formula & system & theory & mean separation of the defect's chlorine atom from 2 neighbouring oxygen atoms [Å] \\
\hline
baddeleyite (zirconia) & Sr_Zr-Cl_O associate, defect charge +4, O site with CN = 3, C1 point symmetry & HSE06 at r²SCAN's lattice & 1.613 \\